First-principles data

Crystal & System & Functional & Result \\
\hline
gallium nitride (GaN) & ($\mathrm{Mn_{Ga}}$ + $\mathrm{Si_{Ga}}$) complex, charge +1, spin 2, about Cs symmetry, nucleus: Ga with 4 N at 1.93 to 2.01 Å, 3.13 Å from the atom with the most spin, mean of 2 alike & HSE06 & quadrupole coupling eQVzz/h of ⁶⁹Ga 14.3 MHz; field-gradient asymmetry η 0.54; net spin on the atom (in its Voronoi cell) 0.003 electrons; net s spin on the atom (in its PAW sphere) 0.002 electrons; net p spin on the atom (in its PAW sphere) 0.002 electrons \\
beta-Ga$_2$O$_3$ & ($\mathrm{Al_{Ga}}$ + $\mathrm{Ca_{Ga}}$) complex, charge +1, spin 1, on the Ga site with 6 O at a mean 2.00 Å and the Ga site with 6 O at a mean 2.00 Å, about C1 symmetry, nucleus: Ga with 4 O at 1.80 to 1.92 Å, 3.86 Å from the atom with the most spin & DD-PBE0 on HSE06 geometries & quadrupole coupling eQVzz/h of ⁶⁹Ga 38.3 MHz; net spin on the atom (in its Voronoi cell) -0.005 electrons \\